Relaxed structures from a DFT study of the etch step *TaBr3 + *Br → TaBr4(g) (the Ta is an adatom, and takes Br from the terrace) on Ta(110) with 0.8 Br per nm² on its terrace

They can include metastable forms and reference structures, such as a clean host or a free molecule. Learned potentials proposed many of the starting structures, and made any amorphous part.

A slab (Br4Ta65), relaxed in r2SCAN+rVV10 with the first 32 atoms held:
69
Lattice="11.4097 0 0 -3.8032 10.7572 0 0 0 22.5" pbc="T T F"
Ta 0.951 1.345 6
Ta 3.803 1.345 6
Ta 6.656 1.345 6
Ta 9.508 1.345 6
Ta 0 4.034 6
Ta 2.852 4.034 6
Ta 5.705 4.034 6
Ta 8.557 4.034 6
Ta -0.951 6.723 6
Ta 1.902 6.723 6
Ta 4.754 6.723 6
Ta 7.606 6.723 6
Ta -1.902 9.412 6
Ta 0.951 9.412 6
Ta 3.803 9.412 6
Ta 6.656 9.412 6
Ta 0 0 8.329
Ta 2.852 0 8.329
Ta 5.705 0 8.329
Ta 8.557 0 8.329
Ta -0.951 2.689 8.329
Ta 1.902 2.689 8.329
Ta 4.754 2.689 8.329
Ta 7.606 2.689 8.329
Ta -1.902 5.379 8.329
Ta 0.951 5.379 8.329
Ta 3.803 5.379 8.329
Ta 6.656 5.379 8.329
Ta -2.852 8.068 8.329
Ta 0 8.068 8.329
Ta 2.852 8.068 8.329
Ta 5.705 8.068 8.329
Ta 9.499 1.329 10.636
Ta 2.814 4.025 10.607
Ta 5.702 4.036 10.605
Ta -0.952 6.737 10.635
Ta 7.607 6.745 10.63
Ta 1.89 6.75 10.619
Ta -1.904 9.418 10.618
Ta 0.943 9.422 10.627
Ta 6.647 9.41 10.628
Ta 0.95 1.341 10.652
Ta 3.8 1.344 10.651
Ta 6.67 1.339 10.687
Ta -0.01 4.045 10.692
Ta 8.583 4.022 10.693
Ta 4.757 6.741 10.659
Ta 3.782 9.413 10.663
Ta 6.693 5.455 12.832
Ta 2.802 0.028 12.88
Ta 10.46 2.571 12.933
Ta 1.902 2.714 12.945
Ta 4.661 2.683 12.88
Ta 3.759 5.335 12.867
Ta -1.844 5.436 12.928
Ta 0.894 5.513 12.923
Ta -2.868 8.112 12.879
Ta -0.018 8.123 12.887
Ta 2.757 8.099 12.936
Ta 1.89 10.7 12.924
Ta 4.794 10.728 12.877
Ta 7.612 10.712 12.875
Ta 7.67 2.654 13.027
Ta 5.721 8.095 12.979
Ta 5.351 4.348 14.816
Br 0.312 3.85 14.956
Br 6.086 1.677 15.069
Br 8.1 4.532 15.097
Br 4.215 6.97 15.075

A slab (Br4Ta65), relaxed in r2SCAN+rVV10 with the first 32 atoms held:
69
Lattice="11.4097 0 0 -3.8032 10.7572 0 0 0 22.5" pbc="T T F"
Ta 0.951 1.345 6
Ta 3.803 1.345 6
Ta 6.656 1.345 6
Ta 9.508 1.345 6
Ta 0 4.034 6
Ta 2.852 4.034 6
Ta 5.705 4.034 6
Ta 8.557 4.034 6
Ta -0.951 6.723 6
Ta 1.902 6.723 6
Ta 4.754 6.723 6
Ta 7.606 6.723 6
Ta -1.902 9.412 6
Ta 0.951 9.412 6
Ta 3.803 9.412 6
Ta 6.656 9.412 6
Ta 0 0 8.329
Ta 2.852 0 8.329
Ta 5.705 0 8.329
Ta 8.557 0 8.329
Ta -0.951 2.689 8.329
Ta 1.902 2.689 8.329
Ta 4.754 2.689 8.329
Ta 7.606 2.689 8.329
Ta -1.902 5.379 8.329
Ta 0.951 5.379 8.329
Ta 3.803 5.379 8.329
Ta 6.656 5.379 8.329
Ta -2.852 8.068 8.329
Ta 0 8.068 8.329
Ta 2.852 8.068 8.329
Ta 5.705 8.068 8.329
Ta 0.959 1.361 10.607
Ta 3.795 1.353 10.642
Ta -0.007 4.046 10.634
Ta 2.834 4.041 10.645
Ta 5.696 4.035 10.615
Ta -0.938 6.735 10.623
Ta 1.895 6.726 10.646
Ta 4.736 6.725 10.601
Ta -1.91 9.413 10.631
Ta 0.94 9.396 10.63
Ta 6.663 1.344 10.678
Ta 9.503 1.343 10.674
Ta 8.565 4.028 10.684
Ta 7.599 6.733 10.668
Ta 3.796 9.42 10.653
Ta 6.651 9.412 10.686
Ta 2.821 0.009 12.863
Ta 0.082 0.091 12.925
Ta -0.902 2.673 12.878
Ta 1.881 2.698 12.89
Ta 4.667 2.687 12.893
Ta -1.835 5.433 12.913
Ta 0.868 5.417 12.887
Ta 6.632 5.43 12.883
Ta 5.605 7.967 12.922
Ta -2.84 8.096 12.905
Ta -0.044 8.071 12.896
Ta 2.773 8.143 12.89
Ta 1.912 10.7 12.89
Ta 4.79 10.721 12.931
Ta 7.665 2.62 12.995
Ta 3.77 5.433 12.998
Ta 5.403 4.24 14.938
Br 6.671 9.386 14.902
Br 8.172 4.409 15.046
Br 6.119 1.619 15.081
Br 3.464 5.597 15.785

A slab (Br4Ta65), relaxed in r2SCAN+rVV10 with the first 32 atoms held:
69
Lattice="11.4097 0 0 -3.8032 10.7572 0 0 0 22.5" pbc="T T F"
Ta 0.951 1.345 6
Ta 3.803 1.345 6
Ta 6.656 1.345 6
Ta 9.508 1.345 6
Ta 0 4.034 6
Ta 2.852 4.034 6
Ta 5.705 4.034 6
Ta 8.557 4.034 6
Ta -0.951 6.723 6
Ta 1.902 6.723 6
Ta 4.754 6.723 6
Ta 7.606 6.723 6
Ta -1.902 9.412 6
Ta 0.951 9.412 6
Ta 3.803 9.412 6
Ta 6.656 9.412 6
Ta 0 0 8.329
Ta 2.852 0 8.329
Ta 5.705 0 8.329
Ta 8.557 0 8.329
Ta -0.951 2.689 8.329
Ta 1.902 2.689 8.329
Ta 4.754 2.689 8.329
Ta 7.606 2.689 8.329
Ta -1.902 5.379 8.329
Ta 0.951 5.379 8.329
Ta 3.803 5.379 8.329
Ta 6.656 5.379 8.329
Ta -2.852 8.068 8.329
Ta 0 8.068 8.329
Ta 2.852 8.068 8.329
Ta 5.705 8.068 8.329
Ta 2.829 4.038 10.581
Ta 5.703 4.04 10.601
Ta -0.945 6.743 10.633
Ta 1.891 6.737 10.637
Ta 7.605 6.736 10.624
Ta -1.901 9.426 10.626
Ta 0.944 9.411 10.631
Ta 3.784 9.415 10.65
Ta 6.641 9.405 10.606
Ta 0.944 1.349 10.69
Ta 3.794 1.342 10.655
Ta 6.667 1.336 10.691
Ta 9.51 1.349 10.672
Ta -0.012 4.038 10.652
Ta 8.567 4.028 10.678
Ta 4.754 6.747 10.669
Ta 6.687 5.459 12.838
Ta -0.909 2.674 12.931
Ta 4.682 2.679 12.861
Ta 1.946 2.84 12.948
Ta 3.739 5.334 12.9
Ta -1.83 5.391 12.908
Ta 0.863 5.441 12.875
Ta -2.85 8.106 12.857
Ta 0 8.119 12.903
Ta 2.774 8.117 12.933
Ta 7.532 10.64 12.941
Ta -0.987 10.748 12.909
Ta 1.847 10.687 12.943
Ta 4.762 10.731 12.864
Ta 7.672 2.685 13.018
Ta 5.733 8.129 12.985
Ta 5.368 4.305 14.806
Br 0.973 1.327 14.913
Br 6.149 1.622 15.047
Br 4.259 7.017 15.047
Br 8.143 4.521 15.089

A slab (Br4Ta65), relaxed in r2SCAN+rVV10 with the first 32 atoms held:
69
Lattice="11.4097 0 0 -3.8032 10.7572 0 0 0 25" pbc="T T F"
Ta 0.951 1.345 6
Ta 3.803 1.345 6
Ta 6.656 1.345 6
Ta 9.508 1.345 6
Ta 0 4.034 6
Ta 2.852 4.034 6
Ta 5.705 4.034 6
Ta 8.557 4.034 6
Ta -0.951 6.723 6
Ta 1.902 6.723 6
Ta 4.754 6.723 6
Ta 7.606 6.723 6
Ta -1.902 9.412 6
Ta 0.951 9.412 6
Ta 3.803 9.412 6
Ta 6.656 9.412 6
Ta 0 0 8.329
Ta 2.852 0 8.329
Ta 5.705 0 8.329
Ta 8.557 0 8.329
Ta -0.951 2.689 8.329
Ta 1.902 2.689 8.329
Ta 4.754 2.689 8.329
Ta 7.606 2.689 8.329
Ta -1.902 5.379 8.329
Ta 0.951 5.379 8.329
Ta 3.803 5.379 8.329
Ta 6.656 5.379 8.329
Ta -2.852 8.068 8.329
Ta 0 8.068 8.329
Ta 2.852 8.068 8.329
Ta 5.705 8.068 8.329
Ta 2.829 4.038 10.581
Ta 5.703 4.04 10.601
Ta -0.945 6.743 10.633
Ta 1.891 6.737 10.637
Ta 7.605 6.736 10.624
Ta -1.901 9.426 10.625
Ta 0.944 9.411 10.631
Ta 3.784 9.415 10.65
Ta 6.641 9.405 10.606
Ta 0.944 1.349 10.69
Ta 3.794 1.342 10.655
Ta 6.667 1.336 10.691
Ta 9.51 1.349 10.672
Ta -0.012 4.038 10.652
Ta 8.567 4.028 10.678
Ta 4.754 6.747 10.669
Ta 6.687 5.459 12.838
Ta -0.909 2.674 12.931
Ta 4.682 2.679 12.861
Ta 1.946 2.84 12.948
Ta 3.739 5.334 12.9
Ta -1.83 5.391 12.908
Ta 0.863 5.441 12.875
Ta -2.85 8.106 12.857
Ta 0 8.119 12.903
Ta 2.774 8.117 12.933
Ta 7.532 10.64 12.941
Ta -0.987 10.748 12.909
Ta 1.847 10.687 12.943
Ta 4.762 10.731 12.864
Ta 7.672 2.685 13.018
Ta 5.733 8.129 12.985
Ta 5.368 4.305 14.806
Br 0.973 1.327 14.914
Br 6.149 1.622 15.047
Br 4.259 7.017 15.047
Br 8.143 4.521 15.089

A slab (Br4Ta65), relaxed in r2SCAN+rVV10 with the first 32 atoms held:
69
Lattice="11.4097 0 0 -3.8032 10.7572 0 0 0 25" pbc="T T F"
Ta 0.951 1.345 6
Ta 3.803 1.345 6
Ta 6.656 1.345 6
Ta 9.508 1.345 6
Ta 0 4.034 6
Ta 2.852 4.034 6
Ta 5.705 4.034 6
Ta 8.557 4.034 6
Ta -0.951 6.723 6
Ta 1.902 6.723 6
Ta 4.754 6.723 6
Ta 7.606 6.723 6
Ta -1.902 9.412 6
Ta 0.951 9.412 6
Ta 3.803 9.412 6
Ta 6.656 9.412 6
Ta 0 0 8.329
Ta 2.852 0 8.329
Ta 5.705 0 8.329
Ta 8.557 0 8.329
Ta -0.951 2.689 8.329
Ta 1.902 2.689 8.329
Ta 4.754 2.689 8.329
Ta 7.606 2.689 8.329
Ta -1.902 5.379 8.329
Ta 0.951 5.379 8.329
Ta 3.803 5.379 8.329
Ta 6.656 5.379 8.329
Ta -2.852 8.068 8.329
Ta 0 8.068 8.329
Ta 2.852 8.068 8.329
Ta 5.705 8.068 8.329
Ta 0.959 1.324 10.628
Ta 9.521 1.324 10.648
Ta -0.002 4.007 10.62
Ta 2.842 4.033 10.649
Ta 5.688 3.997 10.6
Ta 7.644 6.774 10.575
Ta -1.912 9.405 10.63
Ta 3.811 9.433 10.623
Ta 3.797 1.35 10.667
Ta 6.674 1.355 10.682
Ta 8.576 4.011 10.691
Ta -0.949 6.718 10.65
Ta 1.882 6.727 10.684
Ta 4.749 6.734 10.656
Ta 0.953 9.407 10.659
Ta 6.646 9.411 10.658
Ta 6.736 5.456 12.662
Ta 5.698 0.027 12.865
Ta -0.86 2.594 12.909
Ta 1.938 2.644 12.875
Ta 0.862 5.286 12.894
Ta 3.771 5.346 12.947
Ta -2.857 8.077 12.913
Ta -0.06 8.076 12.913
Ta 2.892 8.204 12.9
Ta -3.77 10.719 12.891
Ta -0.971 10.717 12.892
Ta 4.795 10.717 12.869
Ta 4.736 2.765 12.969
Ta -1.851 5.408 12.978
Ta 7.603 2.678 13.094
Ta 5.706 8.027 13.129
Ta 5.64 5.097 14.895
Br 1.894 6.727 14.866
Br 9.365 3.674 15.038
Br 5.934 2.573 15.423
Br 5.594 7.472 15.836

A slab (Br4Ta65), relaxed in r2SCAN+rVV10 with the first 32 atoms held:
69
Lattice="11.4097 0 0 -3.8032 10.7572 0 0 0 25" pbc="T T F"
Ta 0.951 1.345 6
Ta 3.803 1.345 6
Ta 6.656 1.345 6
Ta 9.508 1.345 6
Ta 0 4.034 6
Ta 2.852 4.034 6
Ta 5.705 4.034 6
Ta 8.557 4.034 6
Ta -0.951 6.723 6
Ta 1.902 6.723 6
Ta 4.754 6.723 6
Ta 7.606 6.723 6
Ta -1.902 9.412 6
Ta 0.951 9.412 6
Ta 3.803 9.412 6
Ta 6.656 9.412 6
Ta 0 0 8.329
Ta 2.852 0 8.329
Ta 5.705 0 8.329
Ta 8.557 0 8.329
Ta -0.951 2.689 8.329
Ta 1.902 2.689 8.329
Ta 4.754 2.689 8.329
Ta 7.606 2.689 8.329
Ta -1.902 5.379 8.329
Ta 0.951 5.379 8.329
Ta 3.803 5.379 8.329
Ta 6.656 5.379 8.329
Ta -2.852 8.068 8.329
Ta 0 8.068 8.329
Ta 2.852 8.068 8.329
Ta 5.705 8.068 8.329
Ta 0.942 1.331 10.595
Ta 3.804 1.342 10.64
Ta 6.665 1.333 10.647
Ta 9.512 1.361 10.619
Ta 0.001 4.033 10.643
Ta -0.954 6.719 10.635
Ta 4.759 6.723 10.607
Ta 7.629 6.72 10.627
Ta -1.905 9.411 10.633
Ta 0.948 9.41 10.649
Ta 6.674 9.423 10.643
Ta 2.848 4.032 10.668
Ta 5.698 4.025 10.653
Ta 8.553 4.027 10.662
Ta 1.893 6.711 10.705
Ta 3.793 9.403 10.682
Ta -1.838 5.343 12.849
Ta 0.033 0.023 12.887
Ta 2.83 0 12.875
Ta 5.654 0.033 12.854
Ta 8.554 0.076 12.894
Ta 1.829 2.594 12.916
Ta 4.775 2.63 12.901
Ta 7.638 2.613 12.927
Ta -0.926 2.672 12.881
Ta 3.834 5.4 12.934
Ta -2.85 8.058 12.89
Ta -0.097 8.111 12.912
Ta 5.801 8.101 12.859
Ta 0.886 5.34 13.013
Ta 6.705 5.356 12.965
Ta 2.853 8.009 13.05
Br 3.063 3.801 14.94
Ta 5.232 6.635 14.911
Br 1.134 7.105 15.061
Br 4.298 9.136 15.077
Br 6.833 4.817 15.705

A slab (Br4Ta65), relaxed in r2SCAN+rVV10 with the first 32 atoms held:
69
Lattice="11.4097 0 0 -3.8032 10.7572 0 0 0 25" pbc="T T F"
Ta 0.951 1.345 6
Ta 3.803 1.345 6
Ta 6.656 1.345 6
Ta 9.508 1.345 6
Ta 0 4.034 6
Ta 2.852 4.034 6
Ta 5.705 4.034 6
Ta 8.557 4.034 6
Ta -0.951 6.723 6
Ta 1.902 6.723 6
Ta 4.754 6.723 6
Ta 7.606 6.723 6
Ta -1.902 9.412 6
Ta 0.951 9.412 6
Ta 3.803 9.412 6
Ta 6.656 9.412 6
Ta 0 0 8.329
Ta 2.852 0 8.329
Ta 5.705 0 8.329
Ta 8.557 0 8.329
Ta -0.951 2.689 8.329
Ta 1.902 2.689 8.329
Ta 4.754 2.689 8.329
Ta 7.606 2.689 8.329
Ta -1.902 5.379 8.329
Ta 0.951 5.379 8.329
Ta 3.803 5.379 8.329
Ta 6.656 5.379 8.329
Ta -2.852 8.068 8.329
Ta 0 8.068 8.329
Ta 2.852 8.068 8.329
Ta 5.705 8.068 8.329
Ta 0.958 1.342 10.61
Ta 6.662 1.339 10.641
Ta 9.524 1.363 10.611
Ta -0.004 4.027 10.628
Ta 2.829 4.008 10.615
Ta 5.715 4.016 10.629
Ta 8.563 4.037 10.639
Ta 4.756 6.756 10.596
Ta -1.902 9.416 10.642
Ta 3.795 9.44 10.645
Ta 3.817 1.337 10.666
Ta -0.965 6.729 10.658
Ta 1.882 6.699 10.661
Ta 7.611 6.714 10.692
Ta 0.947 9.404 10.679
Ta 6.649 9.415 10.677
Ta 3.776 5.287 12.775
Ta 0.025 0.07 12.881
Ta 5.666 0.062 12.898
Ta 8.596 0.074 12.89
Ta 4.857 2.641 12.942
Ta -0.928 2.69 12.895
Ta 1.845 2.658 12.941
Ta 7.642 2.669 12.887
Ta -1.875 5.346 12.869
Ta 6.623 5.303 12.943
Ta -2.83 8.112 12.935
Ta -0.963 10.727 12.886
Ta 0.851 5.332 12.974
Ta -0.067 8.093 12.951
Ta 2.836 8.053 12.973
Ta 5.675 8.111 12.953
Ta 4.324 6.687 14.871
Br 3.339 3.711 15.013
Br 1.457 6.939 15.146
Br 7.075 6.925 15.077
Br 4.116 9.398 15.063
